InGaS2 (Pmn21) by PET-OMAD-S (machine-learned potential) => atomic volume 21.5 Å³ per atom
cubic Laves phase SrIr2 by PBEsol => atomic volume 18.6 Å³ per atom
rhombohedral PbZnSeTe (R3m) by MACE-MPA-0 (machine-learned potential) (remark: without LO-TO splitting) => highest-frequency Γ mode without LO–TO splitting 167 cm^-1
rhombohedral Y4AlN5 (R-3m) by PET-MAD-S 1.6 (machine-learned potential) => atomic volume 13.4 Å³ per atom
monoclinic CdCuV2O7 (C2) by LDA => atomic volume 12.0 Å³ per atom
CuPt-ordered Ga2PAs, uniaxially strained by +1.6% along [0001] by PBEsol+SOC => computed E_g (direct) 0.491 eV; vs measured: GaP0.5As0.5 (alloy, F-43m): smallest direct gap 2.04 eV (polycrystal, 1e+17 carriers per cm³, 300 K, electroreflectance)
tetragonal B3AlP4 (P-4m2) by GFN1-xTB (tight binding) => isotropic shear modulus μ (Hill approximation) 82.14 GPa, isotropic Young's modulus in the Voigt–Reuss–Hill (VRH) scheme 202.8 GPa, C11 257.5 GPa, C12 39.98 GPa, C13 78.81 GPa, C33 237.4 GPa
tetragonal SnZnO2 (P4mm) by rVV10 => lattice parameter a 3.920 Å, cell parameter along the c axis 4.527 Å, crystal density 5.160 g cm⁻³, average nearest-neighbor distance 2.091 Å